First-principles data

We ran vdW-DF2 on trigonal FeBaS2O8 (P-3) and found that its largest spin moment on one atom is 3.602 μB. We ran r2SCAN on a neutral niobium-on-titanium antisite defect (site 2 of 2) in orthorhombic Ti2WNbO8 (Cmm2) (calculated in a cell of 24 atoms) and found that its density of states within about 0.4 eV of the Fermi level is 0.376 states/eV per atom. When a zirconium substitutional on scandium in a sheet of ScSe2 (sublattice concentration 1/12) is calculated with r2SCAN, the ionization potential is 5.86 eV. When a (11-20) slab of rhombohedral NiPd2Ge4 (R-3m) (5.8 Å thick) is calculated with HSE12s (remark: doubtful: it includes the strain energy of another functional's geometry), the surface energy is 0.93 J/m2.